Simulation summary

1. MoO₂Br₂* → MoO₂Br* + Br* on Mo(110) precovered with 10.7 O/nm², cell cross-section 1.12 nm^2: rev-vdW-DF2 (remark: this method missed its lab check on clean surfaces' barriers; the layer rearranges into a higher form than its reference, and a lower one may exist; the layer has a lower arrangement that the search missed; the barrier may be too high, as the path starts above the reactants' lowest state) reverse reaction barrier with respect to separately adsorbed products 1.26 eV
2. scission of surface-bound Ru(PF₃)₅ into surface-bound Ru(PF₃)₄ and PF₃ on Ru(0001) predosed with O to 7.5 atoms/nm², cell cross-section 1.59 nm^2: optB88-vdW//rev-vdW-DF2 (remark: the same calculation in rev-vdW-DF2 missed its lab check on clean surfaces' barriers; an adsorbed state may be short-lived) reverse reaction barrier with respect to separately adsorbed products 1.90 eV
3. elementary step C₂H₂_ad → 2 CH_ad on Ir(111) with a B precoverage of 23.3 × 10¹⁴ atoms/cm², cell cross-section 1.03 nm^2: rev-vdW-DF2 (remark: this method missed its lab check on clean surfaces' barriers; the surface itself rearranges; the layer rearranges into a lower form than its reference; the saddle has no imaginary mode on a rigid slab; the layer rearranges into a higher form than its reference, and a lower one may exist; the search may have missed a lower arrangement of the layer) reverse reaction barrier with respect to separately adsorbed products 2.50 eV
4. reaction Al(N(CH3)3)* → Al* + N(CH3)3* on Rh(111) precovered with 9.9 AlCl per nm², cell cross-section 1.01 nm^2: r2SCAN+rVV10//rev-vdW-DF2 (remark: the same calculation in rev-vdW-DF2 missed its lab check on clean surfaces' barriers; the layer rearranges into a higher form than its reference, and a lower one may exist; the saddle has no imaginary mode on a rigid slab; the surface itself rearranges; the slab's lower magnetic state isn't used) reverse reaction barrier with respect to separately adsorbed products 1.10 eV
5. reaction SiH2SiH2* → 2 SiH2* on Co/Si-terminated CoSi(100) precovered with 12.8 Si per nm², cell cross-section 1.17 nm^2: rev-vdW-DF2 (remark: this method missed its lab check on clean surfaces' barriers) reverse reaction barrier with respect to separately adsorbed products 1.00 eV, transition-state destabilisation relative to the clean surface, both energies referenced to the gas (positive = less stable) 1.88 eV
6. surface reaction SiH₂Cl₂* → SiH₂Cl* + Cl* on the silicon-terminated (111) face of C54-phase TiSi₂ at an initial N(CH₃)₂ coverage of 3.7 per nm², cell cross-section 1.36 nm^2: rev-vdW-DF2 (remark: this method missed its lab check on clean surfaces' barriers; the layer rearranges into a higher form than its reference, and a lower one may exist) reverse reaction barrier with respect to separately adsorbed products 0.97 eV, transition-state energy referenced to the vapor-phase reactant 0.64 eV